First-principles data

According to HSE06+D3(BJ), HfTiO4 in P-421m has a calculated minimum direct band gap of 4.111 eV. At the PBE level, In₂GaAlO₆ in P-6m2 (uniaxial strain ε = +2.25% along [0001]) shows a calculated minimum direct band gap of 2.106 eV. At the HSE06@PBE level, HfZrO₄ in I4₁/a (uniaxial strain ε = +1% along [001]) shows a calculated minimum direct band gap of 6.363 eV. At the PBE level, TiSiN₂O in Cc shows a calculated minimum direct band gap of 2.427 eV.